DFT results

## hydroxylated (-111) surface of monoclinic HfO2 with 2.3 terminal and 2.3 bridging OH groups per nm², surface Hf atom (bonded to 6 O, and to C of the adsorbate; 1.5 Å below the adsorbate-free surface's top heavy atom) beside intact adsorbed 1,3-dimethylimidazol-2-ylidene, surface coverage 0.76 nm⁻²
r²SCAN+rVV10 results
d_min(Hf–O): 2.07 angstrom
longest Hf-O bond distance: 2.21 angstrom
d(Hf–C_ads): 2.49 angstrom